Simulation summary

PBEsol gives an individual Cu adatom on Pt(111) at +3% (tensile) in-plane biaxial strain a shortest distance to an Pt atom at the most stable adsorption site of 2.46 Å, a height above the topmost atom of the clean surface at the most stable adsorption site of 1.73 Å, a net atomic charge from Bader analysis at the most stable site of 0.31 e, a magnitude of the adatom's Hirshfeld magnetic moment (spin only) at the lowest-energy site of 0.00 μB and an energy in the hcp hollow less that in the fcc hollow of 0.077 eV.